Simulation summary

1. Al5 Sr2 Zn3 (P-4m2), +3% (110) biaxial strain, out-of-plane dimension fixed: DFT-HSE06 calculated Eg 0.00 eV
2. C14N2H6SeS (P1): DFT (LDA) calculated Eg 1.46 eV